compound; space group; case; theory; remark; hole mass (harmonic mean over directions) [m_e]
O4Ru; C2/c; (001) plane strained biaxially by +2%; rev-vdW-DF2; doubtful; 2.964
AgLuO2; P63/mmc; strained +3.38% in shear between [0001] and [1-100]; r²SCAN; doubtful; 1.379